1. Ti₂HfN₃ (space group P3̄m1, #164): DFT (PBE) density of states within about 0.4 eV of the Fermi level 0.379 states/eV per atom
2. TaSTe (space group I4̄m2, #119): DFT (PBE) (remark: doubtful) density of states within about 0.4 eV of the Fermi level 0.636 states/eV per atom
3. WZr₂Hf₂C₅ (space group R3̄m, #166): DFT (PBE) density of states within about 0.4 eV of the Fermi level 0.234 states/eV per atom
4. AlIrY (space group Imma, #74): DFT (PBE) density of states within about 0.4 eV of the Fermi level 0.623 states/eV per atom
5. B2 AlIr (space group Pm3̄m, #221): DFT (PBEsol) (remark: doubtful) density of states within about 0.4 eV of the Fermi level 0.259 states/eV per atom
6. TaTiSi2 (space group Pmmm): DFT-LDA density of states within about 0.4 eV of the Fermi level 0.542 states/eV per atom
7. Cu₂ThSi₂ (space group I4/mmm, #139): r²SCAN+D3(BJ) density of states within about 0.4 eV of the Fermi level 0.262 states/eV per atom
8. Ba₃NaN (space group P6₃/mmc, #194), substitutional C impurity at the N site, 1 in every 6 substituted: DFT (PBEsol) density of states within about 0.4 eV of the Fermi level 0.757 states/eV per atom
9. ordered TiTa₀.₅Nb₀.₅Ru₂ (space group R3̄m, #166), neutral Nb-on-Ru antisite (next to 1 Nb, 3 Ta and 4 Ti), 32-atom supercell: DFT (r2SCAN) density of states within about 0.4 eV of the Fermi level 0.691 states/eV per atom
10. MoSi₄C₅ (space group P3m1, #156), neutral Mo vacancy, 40-atom supercell: GFN1-xTB (tight binding) density of states within about 0.4 eV of the Fermi level 0.252 states/eV per atom
11. PtHfSeSTe₂, nanosheet: DFT (PBE) (remark: doubtful) density of states within about 0.4 eV of the Fermi level 0.249 states/eV per atom
12. Co₄ScYB₄ (space group P4/mmm, #123), neutral Sc vacancy, 40-atom supercell: DFT (r2SCAN) density of states within about 0.4 eV of the Fermi level 0.394 states/eV per atom